Simulation summary

Q: What does r2SCAN+rVV10 give for the copper iron sulfide CuFe2S6 [Pmn21]?
A: The net magnetic moment μ is 0.00 Bohr magnetons per atom.

Task: estimate the PBE result for the (011) surface of Ba2Si [Pnma].
Answer: surface energy γ 0.44 J/m^2